Simulation summary

Crystal; System; Theory; Remark; E_vac − E_VBM [eV]
SnSiSSe3; sheet; revPBE; doubtful; 5.80